Computed values

Q: What does PW6B95-D3(BJ)//ωB97X-D3(BJ) give for the association complex formed by TaHCl4 and BH3 in the gas phase before they exchange ligands to yield TaH2Cl3 and BH2Cl (2S+1 = 1) (remark: not checked against measurements)?
A: The enthalpy relative to the separated reactants at 298 K is -147.5 kJ/mol.

Q: What does r2SCAN+rVV10//rev-vdW-DF2 give for the reaction Ir(hfac)(CO)2(g) + 4 H2O(g) → Ir(s) + CF3CHO(g) + 2 CO2(g) + 3 CO(g) + 5/2 H2(g) + 3 HF(g) (hfac: hexafluoroacetylacetonate) (remark: this method missed its lab check, putting depositions too far uphill)?
A: The reaction energy (electronic) is 3.51 eV, the Gibbs free energy change at 200 °C for gaseous reactants and products each at 1 bar is -1.75 eV, the Gibbs free energy change at 300 °C for gaseous reactants and products each at 1 bar is -2.68 eV and the Gibbs free energy change at 400 °C for gaseous reactants and products each at 1 bar is -3.61 eV.

Task: estimate the optB88-vdW//rev-vdW-DF2 result for the reaction CH3N(CH2)CH2* → CH3N(CH)CH2* + H* on Al-terminated NiAl(100) (remark: the same calculation in rev-vdW-DF2 missed its lab check).
Answer: Ea from the adsorbed reactant 1.21 eV

Q: What does ωB97M-V//ωB97X-D3(BJ) give for electron-impact ionization of gaseous SeH(hmds) with loss of the hmds ligand as a neutral, giving SeH⁺ and 2 outgoing electrons (hmds: bis(trimethylsilyl)amido) (remark: not checked against measurements)?
A: The 0 K thermochemical limit for the reaction is 12.30 eV.

Q: What does r2SCAN give for an Ir atom inserted into amorphous Ta2O5 (for q = +3, averaged over cells with only the lowest-energy site of each counted) (remark: this method missed its lab check; a learned potential made the glass)?
A: The NN distance around Ir is 2.00 Å.

Task: estimate the DD-PBE0 on HSE06 geometries result for Tc_{Al} in sapphire (aluminum oxide) (charge +2, spin 1, about C1 symmetry, nucleus: Al with 6 O at 1.84 to 1.96 Å, 3.32 Å from the atom with the most spin).
Answer: e²qQ/h of ²⁷Al -2.32 MHz and site spin magnetisation (Voronoi-cell integration) 0.006 electrons

Task: estimate the PW6B95-D3(BJ)//ωB97X-D3(BJ) result for Rh(Me-amd)(CO)2 + GeH4 → RhH(Me-amd)(GeH3)(CO)2 (oxidative addition, gas phase) (Me-amd: N,N'-dimethylacetamidinate) (remark: the same calculation in ωB97M-V missed its lab check on activation energies).
Answer: enthalpy of the singlet transition state relative to the separated reactants at 298 K 44.4 kJ/mol

Q: What does HSE06 give for the (Se_{Si}–F_{i}) defect complex in silicon (charge 0, spin 1/2, about Cs symmetry, nucleus: Si with 4 Si at 2.36 Å, 4.46 Å from the atom with the most spin, mean of 6 alike) (remark: probably depends on the cell's size; sensitive to the k-mesh; the isotropic part lacks core polarization)?
A: The isotropic ²⁹Si hyperfine parameter A_iso is -19.3 MHz and the b(²⁹Si) (A∥ = a + 2b) is -0.13 MHz.

Q: What does r2SCAN give for the (Hf_{Si}–Mg_{Si}) defect complex in beta-silicon nitride (spin magnetic moments of 0 and 1 μB in charge states 0 and -1, respectively) (remark: from an extrapolated curve; such values missed their lab check)?
A: The ΔE_rel at q = 0, initial geometry q = -1 is 1.33 eV.

Task: estimate the RPBE on rescaled rev-vdW-DF2 geometries result for outward diffusion of O at the Cu(100) surface (the most weakly bound atom of an adsorbed layer of 5.1 O atoms/nm² (3 per cell), with the others left on the surface, from its most stable site up to 2.15 Å deep to that on the surface) (remark: not checked against measurements).
Answer: overall activation energy (no ZPE) 0.38 eV

Q: What does r2SCAN+rVV10 on rescaled PBEsol geometries give for a kink in the A-type step on the (111) surface of platinum (#225) (modeled as a stepped and kinked (659) surface, not reconstructed, inter-kink distance = 9.7 Å, terrace width = 9.1 Å) (remark: this method missed its lab check)?
A: The formation energy per kink is 171 meV, the average thermal kink spacing estimated at 25 °C for non-interacting kinks is 110 nm, the average thermal kink spacing estimated at 200 °C for non-interacting kinks is 9.5 nm and the average thermal kink spacing estimated at 400 °C for non-interacting kinks is 2.9 nm.

Q: What does r2SCAN with HSE06 band edges give for Bi_{Be} in wurtzite beryllia (best-case growth conditions for incorporation, μ_Bi = 0 eV and μ_Be = -3.81 eV with the elemental standard states as zero) (remark: an unsure finite-size correction; not converged with the cell's size; not checked against measurements)?
A: The energy of formation for net charge -5 with the electron chemical potential at the VBM is 50.57 eV.

Task: estimate the binary-encounter-Bethe (BEB) theory on G0W0 levels//ωB97X-D3(BJ) result for gaseous Cr(CO)3 (name: tricarbonylchromium) (remark: not checked against measurements; a ground state's spin is unsure).
Answer: Maxwellian-averaged ionization rate coefficient at an electron temperature of 2 eV 9.8e-16 m³/s, Maxwellian-averaged ionization rate coefficient at an electron temperature of 3 eV 4.7e-15 m³/s, Maxwellian-averaged ionization rate coefficient at an electron temperature of 5 eV 2.1e-14 m³/s and Maxwellian-averaged ionization rate coefficient at an electron temperature of 10 eV 9.4e-14 m³/s

Task: estimate the HSE06 (partly with r2SCAN force constants) + T-matrix and Boltzmann transport result for Ta_{C} in 4H-silicon carbide (4H, C k site, +3 charge state, off-center Ta, resembling a vacancy–interstitial pair, free-carrier scattering neglected, defect concentration 1×10²⁰ cm⁻³) (remark: the same calculation in r2SCAN missed its lab check on dopants that give free carriers; the defect's scattering is probably a little low; from a small supercell, whose images affect the defect strongly).
Answer: κL (⊥ c, 300 K) 98.1 W/m·K and κL ∥ c at 300 K 92.8 W/m·K

Task: estimate the HSE06 on r2SCAN geometries result for a metal with a share of the trapped electrons at interstitial H (charge -1; with two electrons trapped on metals) in In2O3 in the amorphous phase (remark: such values missed their lab check, which had only other elements; a learned potential made the glass; most sites may ionize in a larger cell; some sites aren't minima in HSE06; most sites include a lasting rearrangement of the glass; most sites are probably less stable than at charge +1).
Answer: ¹¹⁵In NMR quadrupolar coupling magnitude abs(C_Q), averaged over the 12 sites with 5 In–O bonds each 193 MHz

Task: estimate the r2SCAN+rVV10 result for the band of the Si-O stretch of OH bonded to Si (mixed with the motion of the slab's own bonds; bend of OH bonded to Si; the higher in wavenumber of 2 such; 2 modes per cell) at the reacting site before the step O-MoCl4* + N2H4 → O-MoCl3(NHNH2)* + HCl (earlier: MoCl5 binds at O-H and loses Cl as HCl) on α-cristobalite SiO2(101) with 4.9 single silanols per nm² (1.6 nm² cell) (remark: such values missed their lab check in r2SCAN+rVV10).
Answer: lowest harmonic frequency in the band 963 cm^-1 and max. harmonic freq. in the band 969 cm^-1